DFT results

pristine AlN(10-10), surface Al atom (bonded to 3 N, and to Br of the adsorbate; 0.1 Å above the adsorbate-free surface's top heavy atom) beside reacted HBr (split into Br (on Al) and H (on N)), coverage 1.08 × 10¹⁴ cm⁻² by HSE06 ΔSCF on r2SCAN+rVV10 geometries (remark: its lab check passed, but had no case like this; other products may be lower) => ΔBE(Al 2p3/2) vs. the substrate peak 0.81 eV
surface reaction MoCl4(ads) + Zn(ads) → MoCl3(ads) + ZnCl(ads) on Mo(110) by rev-vdW-DF2 (remark: this method missed its lab check; only an estimate, as no saddle converged; the top lies below the separated reactants or products) => E_a relative to separately adsorbed reactants 0.75 eV
underdense amorphous InGaZnO4 of density 5.53 g/cm³, O atom (neighbours Ga at 1.94 Å (which has 4 O), Zn at 2.04 Å (4 O), In at 2.26 Å (4 O), In at 2.32 Å (6 O); 2.91 Å from the defect) at an O vacancy holding one H (charge +1; as H on metal; the missing O was bonded to 2 In and 1 Zn; nearest metals In at 1.9 Å, In at 2.0 Å, In at 3.2 Å, Zn at 3.4 Å and In at 3.4 Å) by HSE06 ΔSCF on r2SCAN geometries (remark: not checked against measurements; a learned potential made the glass; includes a lasting rearrangement of the glass; without the cell's charged background, about 0.2 eV higher per unit of positive charge) => ΔBE(O 1s) relative to the O mean in the defect-free film -0.23 eV
slab model of the monoclinic ZrO2 (001) surface (P21/c, free-standing, 6 cation layers), 1 HF adsorbed on each surface per 27 Å² cell by r2SCAN on r2SCAN+rVV10 geometries (remark: not checked against measurements; sensitive to the arrangement of H) => absolute electrostatic potential energy difference between the vacuum regions on either side of the slab 0.00 eV
amorphous SiO2 with 4.1 Si-CH3 per nm², etch step (*O)3Si(CH3) + H2O(g) → (*O)3Si(OH) + CH4(g) (H2O replacing CH3), at the Si that starts bonded to O at 1.62, O at 1.64, O at 1.67 and C at 1.85 Å, whose 1.85 Å bond breaks, 1.45 nm² cell by RPBE//r2SCAN+rVV10 (remark: not checked against measurements; one patch of a glass that a learned potential made; one site of one small amorphous model) => binding energy of the reactant to the surface (negative if bound) -0.05 eV
O vacancy in the vicinity of the a-Al2O3/a-HfO2 interface, 1.9 Å into the amorphous HfO2 from interface 1, total charge 0, reaction: the O vacancy + H2 → 2 H on its cations by HSE06 + transition-state theory with a kT/h prefactor (remark: one path at one site in one model; not checked against measurements) => zero-point-corrected log10 of the reverse reaction rate in s⁻¹ at 125 °C -4.3, zero-point-corrected log10 of the reverse reaction rate in s⁻¹ at 400 °C 3.0
bixbyite In2O3 (space group Ia-3), Zn on In's site next to interstitial H, charge +1, spin 1/2, on the In site with 6 O at a mean 2.19 Å, about C1 symmetry, nucleus: Zn with 4 O at 1.97 to 2.12 Å, part of the defect, 2.61 Å from the atom with the most spin by DD-PBE0 on HSE06 geometries => quadrupole coupling constant of ⁶⁷Zn -10.5 MHz, site spin magnetisation (Voronoi-cell integration) 0.003 electrons
amorphous In-Ga-Zn oxide (In:Ga:Zn = 2:1:1), Zn atom (bonded to 5 O; 3.45 Å from the defect) at interstitial H (charge -1; as H on metal; nearest metals Zn at 1.6 Å, Ga at 1.8 Å, In at 3.0 Å, In at 3.2 Å and Zn at 3.3 Å) by HSE06 on r2SCAN geometries (remark: such values missed their lab check; a learned potential made the glass; usually not the lowest form at this charge) => C_Q(⁶⁷Zn) -24.5 MHz
polar Pca2₁ HfO2 containing Ca on 3.12% of cation sites together with compensating O-site vacancies on 1.56% of O sites, ε = -1% (biaxial), (001) film, Hf31CaO63 SQS supercell, uniform P reversal along the tetragonal-mediated path by r²SCAN (remark: not checked against measurements) => end-point energy difference of the switching path (final minus initial) at fixed dopant arrangement 18.6 meV per formula unit, spontaneous polarisation along c, taken as half the switched charge 50.9 μC/cm²
gaseous InH2(NH2), name: amidodihydridoindium by ωB97M-V//ωB97X-D3(BJ) => energy of the relaxed cation relative to the cation at the neutral geometry -0.65 eV
Mg-doped wurtzite ZnO with Mg on 33.3% of cation sites, biaxially strained (-2%) (0001) film, single Zn32Mg16O48 SQS, coherent polarization reversal through the layered hexagonal phase by LDA (remark: the same calculation in r2SCAN+rVV10 missed its lab check; real films switch at far lower fields) => forward intrinsic coercive field (maximum-slope estimate from the switching path) 38.8 MV/cm, theoretical intrinsic coercivity from the steepest slope of the polarization-reversal path, backward 38.2 MV/cm
gas-phase dissociation AlMe(dmae) → Al(dmae) + CH3, dmae: 2-dimethylaminoethoxo by r2SCAN-D4//ωB97X-D3(BJ) (remark: not checked against measurements) => bond dissociation energy (BDE) at 0 K 1.91 eV
the reaction SiH3SiHSiH3* → SiH3SiH* + SiH3* on Ni-terminated δ-Ni2Si(100) (axes b < a < c) by harmonic transition-state theory on optB88-vdW//rev-vdW-DF2 (remark: the same calculation in rev-vdW-DF2 missed its lab check on barriers; a bond is so stretched that an adsorbate may be little more than its pieces; the barrier may be too low, as DFT didn't follow the whole path; only an estimate, as no saddle converged) => log₁₀ of the forward rate constant k_f (s⁻¹) at 200 °C 7.9, log₁₀ of the forward rate constant k_f (s⁻¹) at 300 °C 8.8, log₁₀ of the forward rate constant k_f (s⁻¹) at 400 °C 9.4
gaseous Y(OMe)3, name: trimethoxoyttrium by ωB97M-V//ωB97X-D3(BJ) (remark: not checked against measurements; far from the other functionals) => IE_v 9.42 eV
clean silicon (100) surface with p(2×2) dimer buckling, band of the antisymmetric C-H stretch of CH3 bonded to Si (6 modes per cell) at the reacting site after the step SiMe3Cl → SiMe3* + Cl*, slab model with a cell area of 1.2 nm² by GGA-PBEsol (remark: not checked against measurements; the product may have lower forms; rough, from few k-points) => total in-plane IR intensity per cell (both components added) 14 km/mol
gas-phase dissociative ionization e⁻ + Hf(NH2)3(NMe2) → Hf(NH2)2(NMe2) + NH2⁺ + 2 e⁻ by ωB97M-V//ωB97X-D3(BJ) (remark: not checked against measurements) => thermochemical threshold E_th(0 K) 15.73 eV
clean ruthenium (0001) surface, reaction Al(iBu)3 → C12H26Al* + H* (by C-H scission; Al(iBu)3 = triisobutylaluminium), 1.57 nm² periodic slab, gas held at 10 Pa by transition-state theory on rev-vdW-DF2//r2SCAN+rVV10 (remark: this method missed its lab check on sticking probabilities; a lower path may exist; with estimated vibrations) => log10(k/s⁻¹) from the adsorbed state at 250 °C 10.1
wurtzite AlN with Sc on 33.3% of the cation sites, (0001) film at -2% biaxial strain, one quasi-random Al32Sc16N48 cell by r²SCAN (remark: the same calculation in HSE06 missed its lab check) => computed bandgap (counting any defect levels) 4.0 eV
Ir(111) with a quarter monolayer of O adsorbed at fcc hollows in a (2×2) pattern, Cl atom (in CH3Cl2Si; bonded to Si) of reacted SiMeCl3 (split into CH3Cl2Si (on Ir and O) and Cl (on Ir)), coverage 0.98 × 10¹⁴ cm⁻² by r2SCAN+rVV10 (remark: other products may be lower) => bond distance R(Cl–Si) 2.04 Å, height relative to the topmost heavy atom of the surface before adsorption 3.5 Å
aqueous reaction between the OH⁻ anion and SiH3-H that breaks the Si–H bond, 3 extra explicit H2O, [etchant] = 1 M, associative pathway by ωB97M-V/SMD//B3LYP-D4 (remark: this method missed its lab check) => E_elec(RC) rel. to isolated reactants -11.7 kJ/mol, electronic energy change from the separated reactants to the first transition state (forming the Si-O bond) -6.1 kJ/mol, electronic energy of INT1 (adduct) relative to the isolated reactants -24.9 kJ/mol, TS2 electronic energy (Si-H bond breaks, vs. free reactants) 13.7 kJ/mol, electronic energy of the post-cleavage intermediate Int2 (new ligand on the central atom) relative to the separated-reactant asymptote 2.0 kJ/mol, ΔE(TS3, H transfer) relative to isolated reactants 3.8 kJ/mol
otherwise unpassivated Si(001)-(2×1), reaction SiH2Cl* → SiH2* + Cl* (decomposition of an adsorbed fragment; the group's Cl moves to a surface Si atom that is three or more bonds from its site, and its Si atom bonds to a surface Si atom that is two bonds from its site) at the two atoms of one dimer (Si-SiH2Cl and Ge-Cl), 2.36 nm² simulation cell by r2SCAN+rVV10 (remark: not checked against measurements) => reaction energy for forming the product at the most favorable site found -0.83 eV
the gas-phase dissociation Zn(SiMe3)2 → Zn(SiMe3) + SiMe3 by ωB97M-V//ωB97X-D3(BJ) (remark: not checked against measurements) => bond dissociation energy (BDE) at 0 K 2.77 eV
single-layer Ga2Se3 with an α-In2Se3-type structure, at +1% biaxial strain, in a form with sixfold metals and the middle anion centred (AbCaB), on the polar form's lattice by GGA-PBEsol (remark: not checked against measurements) => total energy minus that of the polar structure 398.51 meV per 5-atom cell
wurtzite GaN (space group P63mc), Hf on Ga's site, charge +1, no free-carrier scattering, 1e20 defects/cm³, averaged over directions by PBEsol (partly with r2SCAN force constants) + T-matrix and Boltzmann transport (remark: the same calculation in r2SCAN missed its lab check on dopants that give free carriers; the defect's scattering is probably a little low; from a small supercell, whose images affect the defect strongly) => phonon thermal conductivity degradation (T = 300 K) 55 %, defect contribution to the thermal resistivity at 300 K 5.5 m K/kW
monoclinic hafnia (space group P21/c, monoclinic), In on the Hf site, defects of charge -1 at 1 x 10^20 /cm^3, no scattering by free electrons or holes, axis convention c > b > a by HSE06 (partly with r2SCAN force constants) + T-matrix and Boltzmann transport (remark: the same calculation in r2SCAN missed its lab check on dopants that give free carriers; the defect's scattering is probably a little low; the host's anharmonic force constants fit less well than usual) => lattice thermal conductivity along the a axis at 300 K 12.8 W m⁻¹ K⁻¹, phonon thermal conductivity in the b direction at 300 K 13.6 W m⁻¹ K⁻¹, lattice thermal conductivity perpendicular to the ab plane at 300 K 10.9 W m⁻¹ K⁻¹
hydrolytic cleavage of the yttrium–oxygen bond of the Y2O3 model compound Y(OH)F(H2O)-OY(OH)2(H2O) by H2O in an aqueous medium, hydrolytic cleavage in neat water with 3 additional explicit waters by LC-ωPBE-D3(BJ)/SMD//B3LYP-D4 (remark: this method missed its lab check; includes the metal's uptake of water; the metal may hold too few waters; forms with a further bridge, which can be much lower, were left out) => relative Gibbs energy of the pre-reactive complex (25 °C, separated reactants as zero) -69.1 kJ/mol, ΔG(separated reactants → TS) at 25 °C for Y–O rupture -27.0 kJ/mol, relative free energy of the product complex (PC) at 25 °C, with the sum of the isolated reactants set to zero -43.9 kJ/mol
Pbcn Hf0.5Zr0.5O2 (001) slab in vacuum (6 cation layers), cations ordered in alternating Hf and Zr planes, 1 H2O added to each face of the 28 Å² surface cell, Miller indices for a 5.0 × 5.7 × 5.2 Å cell by r2SCAN+rVV10 (remark: not checked against measurements) => average M–OH bond length for surface OH coordinated to 2 cations 2.12 Å, average Bader charge on surface OH groups coordinated to 2 metal atoms -0.69 e
amorphous indium gallium zinc oxide with an atomic ratio of In:Ga:Zn = 3:1:2, O atom (bonded to 2 In, 1 Ga and 1 Zn at 2.05 to 2.17 Å), defect-free quenched configuration #5 by HSE06 on r2SCAN geometries (remark: such values missed their lab check; a learned potential made the glass) => ¹⁷O C_Q 2.83 MHz
gas-phase electron-impact dissociative ionization Ni(C2H4)(CO)2 + e⁻ → CO⁺ + Ni(C2H4)(CO) + 2e⁻ by ωB97M-V//ωB97X-D3(BJ) (remark: not checked against measurements) => thermochemical threshold E_th(0 K) 15.70 eV
Y-doped wurtzite AlN with Y on 16.7% of cation sites, (0001) film, -2% epitaxial strain, one Al40Y8N48 SQS supercell by r²SCAN (remark: not checked against measurements) => unit-cell parameter a 3.164 Å, c lattice parameter 5.164 Å
bare α-Al2O3(0001), surface Al atom (bonded to 5 O; 0.7 Å below the adsorbate-free surface's top heavy atom) beside reacted AlMe3 (split into CH3Al (on O) and 2 × CH3 (on Al)), coverage 0.73 per nm² by PBEsol ΔSCF on r2SCAN+rVV10 geometries (remark: its lab check passed, but had no case like this; its calibration, in a metal, may not carry over; other products may be lower) => Al 2p3/2 binding energy (referenced to the vacuum level of the adsorbate-free surface, calibrated to one measured line) 78.50 eV
m-HfO2(001) on a-SiO2, Hf atom (bonded to 6 O at 1.90 to 2.64 Å; 2.5 Å from the defect's centre; 0.8 Å into the monoclinic HfO2 from the interface) at an O vacancy (charge +1; spin moment 1 μB; 2.6 Å into the monoclinic HfO2 from the interface) in a stack by HSE06 ΔSCF (remark: atoms' shifts narrowly missed their lab check; one small model of the interface; the mean of any spin-split line; includes a move of the unpaired electrons, which photoemission may not show; the frozen core made Hf's shifts 21% too large in test molecules) => E_B(Hf 4f) − mean E_B(Hf 4f, interior of defect-free monoclinic HfO2) -0.10 eV